Calculated properties

Crystal; Symmetry; System; Method; Remark; E_surf [J m-2]
Au4In2Sb; R-3m; (11-20) surface, 5.4 Å film; r2SCAN; -; 0.60
CdZn3Se2Te2; Cm; (010) surface, 4.2 Å film; HSE06; -; 0.20
TiTaNbIr; #216; (110)-oriented surface, 13.4 Å thin film; SevenNet-0 (machine-learned potential); -; 1.97
LaY4Se5; R-3m; (11-20) surface, 8.1 Å film; HSE06; doubtful: it includes the strain energy of another functional's geometry; 0.89
Cu2PS4; #121; (100)-oriented surface, 13.3 Å thin film; HSE06; doubtful: it includes the strain energy of another functional's geometry; 0.21
KPdH; Cmcm; (100) surface, 10.9 Å film; HISS+SOC; doubtful: it includes the strain energy of another functional's geometry; 0.31
CaBi2O6; P-31m; (11-20) surface, 5.5 Å film; SCAN+rVV10; doubtful: it includes the strain energy of another functional's geometry; 1.20
ordered RbCl0.8I0.2; #12; (100)-oriented surface, 6.8 Å thin film; LDA; doubtful: it includes the strain energy of another functional's geometry; 0.46
InAlBP3; #156; (11-20)-oriented surface, 9.3 Å thin film; r2SCAN; -; 0.42
SrLa4Te5; I4/mmm; (100) surface, 9.1 Å film; AM05; doubtful: it includes the strain energy of another functional's geometry; 0.74
BaCuBiSe3; #11; (010)-oriented surface, 6.2 Å thin film; HSEsol; doubtful: it includes the strain energy of another functional's geometry; 0.58
NbW6Mo5; #71; (001)-oriented surface, 20.1 Å thin film; BEEF-vdW; doubtful: it includes the strain energy of another functional's geometry; 3.21
MnCo; #164; (10-10)-oriented surface, 4.2 Å thin film; PET-OMat-S (machine-learned potential); -; 2.56
BeCdSe2; #26; (010)-oriented surface, 13.9 Å thin film; HSE06; -; 0.39
MgLaPt; #129; (100)-oriented surface, 6.3 Å thin film; PBEsol; -; 1.07
Cd2Hg2ZnTe5; #119; (100)-oriented surface, 9.1 Å thin film; PBEsol; -; 0.23